Ni7Fe3Gd2 (space group P2/m, monoclinic) by r2SCAN meta-GGA => magnetic moment 0.3 μB/atom
Pa2ThAgN5 (space group R3m, rhombohedral) by r2SCAN meta-GGA => magnetic moment 0.0 μB/atom
NiO2 (space group Pbcn, orthorhombic) by r2SCAN meta-GGA => magnetic moment 0.0 μB/atom
InCa2N (space group Cmcm, orthorhombic) by DFT (PBEsol) => magnetic moment 0.0 μB/atom
BeTeO4 (space group I-4) by r2SCAN meta-GGA => magnetic moment 0.0 μB/atom
chalcopyrite AlAgS2 by r2SCAN meta-GGA => magnetic moment 0.0 μB/atom
AlGaAg (space group F-43m, cubic) by r2SCAN meta-GGA => magnetic moment 0.0 μB/atom
tetragonal SnPbF4 by r²SCAN+rVV10 => magnetic moment 0.0 μB/atom
Sn5AuIr4MoSc4Li5 (space group I-4, tetragonal) by r²SCANh => magnetic moment 0.0 μB/atom
In3ZnN4 (space group P-43m, cubic) by r²SCAN+rVV10 => magnetic moment 0.0 μB/atom
TaCrO4 (space group Imma, orthorhombic) by r²SCAN+U => magnetic moment 0.0 μB/atom
Y3C12Sb2 (space group P-3m1, trigonal) by rev-vdW-DF2 => magnetic moment 0.0 μB/atom
Cu3Li3As2S8 (space group P-4, tetragonal) by r2SCAN meta-GGA => magnetic moment 0.0 μB/atom
Pt3Ba4Si16P4 (space group P-43n, cubic) by r2SCAN meta-GGA => magnetic moment 0.0 μB/atom
beta-brass (CuZn) (space group Pm-3m) by r2SCAN meta-GGA => magnetic moment 0.0 μB/atom
HfTi3Nb4 (space group P-4m2) by DFT (PBEsol) => magnetic moment 0.0 μB/atom
TmFe6Al6 (space group Immm) by r2SCAN meta-GGA (remark: 4f moments left out; the magnetic order is undecided) => magnetic moment 0.9 μB/atom
Na8SrCaC6N12 (space group Pm-3m, cubic) by r2SCAN meta-GGA => magnetic moment 0.0 μB/atom
Ni3CaO7 (space group R-3, rhombohedral) by r²SCAN+U => magnetic moment 0.0 μB/atom
ZnBe2N2 (space group Cmc21) by r2SCAN meta-GGA => magnetic moment 0.0 μB/atom
LiZnGeTaN4 (space group I-4) by r2SCAN meta-GGA => magnetic moment 0.0 μB/atom
Th3P4-type Nd3Se4 by r²SCAN+rVV10 (remark: 4f moments left out) => magnetic moment 0.0 μB/atom
Bi2Sn3Au3Pt2Sc5 (space group Imm2, orthorhombic) by HSE06 hybrid DFT => magnetic moment 0.0 μB/atom
GeSi7C8 (space group P-3m1) by r2SCAN meta-GGA => magnetic moment 0.0 μB/atom
CdCu2SiSe2S2 (space group C2, monoclinic) by r2SCAN meta-GGA => magnetic moment 0.0 μB/atom
W2TaN (space group P4/nmm, tetragonal) by r2SCAN meta-GGA => magnetic moment 0.0 μB/atom
1T-NbS2 (space group P-3m1, trigonal) by r²SCAN+rVV10 => magnetic moment 0.0 μB/atom
HfF3 (space group Pm-3m, cubic) by r²SCAN+rVV10 => magnetic moment 0.2 μB/atom
KIr4O8 (space group I4/m) by DFT (PBEsol) => magnetic moment 0.0 μB/atom
ScRbF3 (space group R-3m, rhombohedral) by r2SCAN meta-GGA (remark: the magnetic order is undecided) => magnetic moment 0.0 μB/atom
SrC6Br (space group P-6m2, hexagonal) by r2SCAN meta-GGA => magnetic moment 0.0 μB/atom
delta-Mn2GeO4 by r²SCAN+U => magnetic moment 0.0 μB/atom